LaZn2Ge2 (space group P-3m1) / BEEF-vdW / volume per atom: 23 A^3/atom
In3Sc2Os (space group P4/mmm) / DFT (PBEsol) / volume per atom: 22 A^3/atom
Ti6In2O (space group P-3m1) / DFT (PBEsol) / volume per atom: 16 A^3/atom
BaCu2GeSe4 (space group I222), -0.75% biaxial strain in the (001) plane / r²SCAN+rVV10 / volume per atom: 25 A^3/atom
Hf2CuH2 (space group I4/mmm) / SevenNet-0 (machine-learned potential) (remark: doubtful: it relaxed to a cell whose proportions differ from the given one's by over 8%) / volume per atom: 12 A^3/atom
Ca10CuAg (space group I4/mmm), +1.2% (110) biaxial strain / HSE06 hybrid DFT / volume per atom: 38 A^3/atom
CaMg3Se4 (space group Cm), P = 1 GPa / TM / volume per atom: 25 A^3/atom
MgCdSSe (space group Pmm2) / r2SCAN meta-GGA / volume per atom: 26 A^3/atom